First-principles data

2H-NbS2
functional: rVV10
incompressibility: 52 GPa
observed: NbS2 (phase not stated): bulk modulus 57 GPa

triclinic ordered MgHf0.5Ti0.5N2 (space group P-1), P-1 ordering
functional: r²SCAN-L
remark: doubtful: the cells may differ in a second way, such as a distortion that only some of them made, so their differences needn't come from the stated change
electron effective mass: 0.47 m₀

tetragonal silver zinc niobium oxide (AgZnNbO4) (space group I-4)
functional: PBEsol
electron effective mass: 0.61 m₀

tetragonal Au5Zn3 intermetallic (space group P4/mmm)
functional: MACE-MPA-0 (machine-learned potential)
incompressibility: 123 GPa

orthorhombic hafnium silicide (HfSi) (space group Cmmm)
functional: PBEsol
computed bandgap: 0.00 eV

trigonal SrZrSO6 (space group P312)
functional: HSE06
computed bandgap: 4.09 eV

EuCu2Si2 (space group I4/mmm), at 16 GPa
functional: r2SCAN
electronic density of states near the Fermi level (within about 0.2 eV): 0.870 states/eV per atom
spin polarization near E_F: 69.33 %
largest on-site spin moment: 6.310 Bohr magnetons

hexagonal lead niobium oxide (Pb4Nb2O9) (space group P6_3/m)
functional: SevenNet-l3i5 (machine-learned potential)
elastic tensor component C44: 7.77 GPa
ν_VRH: 0.415
polycrystalline longitudinal sound velocity: 3.624 km s⁻¹
S-wave velocity of the polycrystalline material: 1.383 km s⁻¹
θ_D^el: 182.5 K

orthorhombic lead mercury zinc selenide (PbHg2Zn3Se6) (space group Pmm2)
functional: HSE06
formation enthalpy: -0.56 eV atom⁻¹

PtF3 (space group P321)
functional: r2SCAN
cell parameter a: 5.531 Å
c-axis length: 7.279 Å
calculated density: 6.511 g/cm^3
mean NN distance: 2.024 Å

monoclinic LiC2Se2 (space group C2/m)
functional: HSE06
formation enthalpy: 0.07 eV atom⁻¹

tetragonal Ba2PtO2F2 (space group I4/mmm)
functional: SevenNet-l3i5 (machine-learned potential)
cell volume per atom: 18.1 Å³ per atom

tetragonal Ni3PdPt4Pb4 intermetallic (space group I4mm), (100) plane strained biaxially by +1.5%
functional: r2SCAN
(100) out-of-plane strain: -2.384 %

tetragonal RuNi2Cu2Al5 intermetallic (space group P4mm)
functional: PBEsol
electronic density of states near the Fermi level (within about 0.2 eV): 0.278 states/eV per atom
shear modulus (VRH average): 84.74 GPa
Young's modulus (Voigt–Reuss–Hill average): 216.4 GPa
elastic tensor component C11: 235.3 GPa
elastic tensor component C12: 128.0 GPa
elastic tensor component C13: 120.5 GPa

OsPd8 (space group I4/mmm)
functional: r2SCAN
remark: doubtful: two programs disagree under PBEsol
electronic density of states near the Fermi level (within about 0.2 eV): 1.174 states/eV per atom
largest on-site spin moment: 1.609 Bohr magnetons

tetragonal PdAgSn intermetallic (space group P4/nmm)
functional: r2SCAN
electronic density of states near the Fermi level (within about 0.2 eV): 0.414 states/eV per atom

In2SnI6 (space group R3)
functional: HSE06+D3
remark: doubtful: two programs disagree under rev-vdW-DF2
c-axis length: 24.46 Å

monoclinic cobalt nickel boride (Co3Ni5B8) (space group Cm)
functional: r2SCAN
calculated density: 7.413 g/cm^3
mean NN distance: 1.941 Å
cell parameter a: 7.784 Å
unit-cell parameter b: 5.932 Å
c-axis length: 5.402 Å
β (conventional cell): 90.19 deg

orthorhombic hafnium cobalt silicide (HfCoSi) (space group Pnma), (010) plane strained biaxially by +1%
functional: MACE-MPA-0 (machine-learned potential)
energy difference ΔE with respect to the unstrained lattice: 2.187 meV/atom
mean in-plane stress σ_∥ (positive = tensile): 2.370 GPa

tetragonal CoPd4Ni2Cu intermetallic (space group P4mm), (001) plane strained biaxially by +1%
functional: EAM (force field)
energy difference ΔE with respect to the unstrained lattice: 0.849 meV/atom
mean in-plane stress σ_∥ (positive = tensile): 1.002 GPa

orthorhombic molybdenum niobium vanadium selenide (Mo2NbVSe8) (space group Pmm2)
functional: HSE12s
largest on-site spin moment: 1.650 Bohr magnetons

SrNiPb3 (space group I4mm)
functional: WC
electronic density of states near the Fermi level (within about 0.2 eV): 0.417 states/eV per atom

CoNi2Ga (space group P4/mmm)
functional: SevenNet-l3i5 (machine-learned potential)
remark: without LO-TO splitting
highest optical phonon frequency at Γ: 276 cm⁻¹

tetragonal ordered SrZn2Ge0.5Si1.5 (space group P-4m2)
functional: PET-MAD-S 1.6 (machine-learned potential)
formation enthalpy: -0.36 eV atom⁻¹